At the r2SCAN+rVV10 level, the etch step (*Si)2CCl2 + HCl(g) → (*Si)CHCl2 + *SiCl (HCl breaking the C-Si back bond; once the site has reacted with 1 Cl2; C in place of the reacting Si atom) on Cl-terminated Si(100)-(2×1) (one Cl per dimer atom) (1.18 nm² cell) (remark: includes the strain of a crowded layer) shows a difference in outward supercell dipole between the transition state and the starting surface (TS minus surface) of -0.05 e Å, a Hirshfeld (stockholder) charge of the reacting silicon atom in the activated complex of 0.12 e, a Hirshfeld (stockholder) charge of the reacting carbon atom in the activated complex of -0.08 e, a Hirshfeld (stockholder) charge of the reacting chlorine atom in the activated complex of -0.12 e, a Hirshfeld (stockholder) charge of the reacting hydrogen atom in the activated complex of 0.01 e and a change in surface-normal dipole per cell with products adsorbed vs. the pre-reaction surface (outward positive) of -0.02 e Å.
According to r2SCAN+rVV10, the etch step (*N)3Si(NH2) + HF(g) + NH3(g) → (*N)3SiF + NH3(g) + NH3(g) (HF replacing NH2, with NH3 as the proton's relay) on β-Si<sub>3</sub>N<sub>4</sub>(10-10) surface with 4.5 NH<sub>2</sub> groups and 4.5 NH groups per nm² (1.32 nm² cell) has an outward surface dipole change per cell from before to after the step, with any gas-phase product removed of -0.10 e Å.